DFT results

Crystal; Space group; System; Theory; Phonon-limited resistivity at 300 K [μΩ cm]
orthorhombic AlCu2Ag; Ama2, no. 40; keeping the AgCu2Sn lattice; r²SCAN; 12.3
tetragonal Cu5Pt; P4/mmm, no. 123; -; r²SCAN; 3.4